DFT results

According to PET-OMAD-S (machine-learned potential), Mg3Li2As2Se in P4/mmm, #123 has an incompressibility of 52 GPa.

According to GGA-PBEsol, S in Pmma, #51 has a density of electronic states g(E) within roughly 0.4 eV on either side of the Fermi level of 0.431 states/eV per atom.

According to r2SCAN+rVV10, SrGeCO in P3m1, #156 has a density of electronic states g(E) within roughly 0.2 eV on either side of the Fermi level of 0.934 states/eV per atom and a mean Fermi velocity ⟨v_F⟩ of 2.035 10⁵ m/s.

According to PBE0@PBE, Al2YLaO6 in R32, #155 (-2.4% biaxial strain in the (0001) plane) has a calculated direct gap E_g,dir of 7.202 eV.

According to PET-MAD-S 1.6 (machine-learned potential), Ti3Mo5N8 in Pmm2 (+1.5% uniaxial strain along [001]) has a cell volume per atom of 10.0 A^3/atom.

According to GGA-PBE, B2AsSb in R3m, #160 (+2% uniaxial strain along [0001], other dimensions held) has a calculated band gap of 0.74 eV.

According to GGA-PBE, alarsite (AlAsO4) has an electron effective mass of 0.52 m_e.

According to GGA-PBE, MnW2B2 in Pbam, #55 has a largest on-site spin moment of 1.940 μ_B.